Crystal; System; Theory; Remark; Result
the gas-phase reaction Ru(EtCp)(dmpd) + SiH(NH2)3 → RuH(EtCp) + Si(NH2)3(CH(C(CH2)(CH3))2); "second reactant: a molecular model of a hydride on nitride; surface modeled: silicon nitride; dmpd: 2,4-dimethylpentadienyl"; PBE0-D3(BJ)//ωB97X-D3(BJ); "not checked against measurements; DFT didn't confirm the whole path; the saddle lies below the separated products; part of the path wasn't followed, so the barrier may be higher"; singlet TS enthalpy at 298 K with respect to the isolated reactants 120.2 kJ mol⁻¹
the gas-phase oxidative addition Ir(Me-amd)(CO) + CH4 → IrH(Me-amd)(CH3)(CO); Me-amd: N,N'-dimethylacetamidinate; r2SCAN-D4//ωB97X-D3(BJ); the same calculation in ωB97M-V missed its lab check on activation energies; H(TS) − ΣH(isolated starting reactants) at 298 K for step 2 of 2 on the singlet path -77.0 kJ mol⁻¹
gas-phase ligand exchange TaCp(CO)4 + AlH3 → TaH(CO)4 + AlH2Cp; -; PW6B95-D3(BJ)//ωB97X-D3(BJ); not checked against measurements; H(TS) − ΣH(isolated starting reactants) at 298 K for step 1 of 2 on the singlet path 53.9 kJ mol⁻¹
formation of Nb(GeH2F)F4 from NbF5 and GeH2 via gas-phase insertion; -; PBE0-D3(BJ)//ωB97X-D3(BJ); the same calculation in ωB97M-V missed its lab check on activation energies; H(TS) − ΣH(isolated starting reactants) at 298 K for step 2 of 2 on the singlet path -79.9 kJ mol⁻¹
gas-phase silylation Cu(dmap)2 + SiHCl3 → Cu(SiCl3)(dmap) + Hdmap; Hdmap: 1-dimethylamino-2-propanol, dmap: 1-dimethylamino-2-propoxide; r2SCAN-D4//ωB97X-D3(BJ); not checked against measurements; H(TS) − H(separated reactants) at 298 K, doublet path, step 2 of 2 28.8 kJ mol⁻¹
the gas-phase ligand exchange PtF6 + SiH2Cl2 → PtClF5 + SiH2ClF; -; PBE0-D3(BJ)//ωB97X-D3(BJ); "not checked against measurements; a lower saddle may exist; strong spin-orbit coupling is left out"; H(TS) − H(separated reactants) at 298 K for triplet step 1 of 2 -47.5 kJ mol⁻¹
gas-phase ligand exchange Hf(N(CH3)2)3Cp + AlH3 → HfH(N(CH3)2)3 + AlH2Cp; -; r2SCAN-D4//ωB97X-D3(BJ); not checked against measurements; H(TS) − ΣH(isolated starting reactants) at 298 K for step 1 of 2 on the singlet path -27.7 kJ mol⁻¹
gas-phase protolysis Sc(Me-amd)Cp2 + HCl → ScCp2Cl + HMe-amd; HMe-amd: N,N'-dimethylacetamidine, Me-amd: N,N'-dimethylacetamidinate; r2SCAN-D4//ωB97X-D3(BJ); the same calculation in ωB97M-V missed its lab check on activation energies; H(TS) − ΣH(isolated starting reactants) at 298 K for step 1 of 2 on the singlet path -48.3 kJ mol⁻¹
the gas-phase ligand exchange Sc(Me-amd)3 + BH3 → ScH(Me-amd)2 + BH2N(C(CH3)(NCH3))(CH3); Me-amd: N,N'-dimethylacetamidinate; PW6B95-D3(BJ)//ωB97X-D3(BJ); "not checked against measurements; a lower saddle may exist"; H(TS) − ΣH(isolated starting reactants) at 298 K for step 1 of 2 on the singlet path -12.1 kJ mol⁻¹
gas-phase ligand exchange between RuHCl3 and BH3 to form RuH2Cl2 and BH2Cl; -; PW6B95-D3(BJ)//ωB97X-D3(BJ); "not checked against measurements; a ground state's spin is unsure; one step's saddle wasn't found in DFT"; H(TS) − H(separated reactants) at 298 K for triplet step 2 of 2 -98.9 kJ mol⁻¹
gas-phase ligand exchange between NiCl2 and SiH2Cl2 to form NiHCl and SiHCl3; -; r2SCAN-D4//ωB97X-D3(BJ); not checked against measurements; H(TS) − H(separated reactants) at 298 K for triplet step 2 of 2 30.4 kJ mol⁻¹
gas-phase reaction of MoI4 with Si2H6 giving the oxidative-addition product Mo(SiH3)2I4; -; ωB97M-V//ωB97X-D3(BJ) (ωB97X-V for some structures); "this method missed its lab check on activation energies; DFT didn't confirm the whole path; spin-contaminated"; H(TS) − ΣH(isolated starting reactants) at 298 K for step 1 of 2 on the singlet path 24.1 kJ mol⁻¹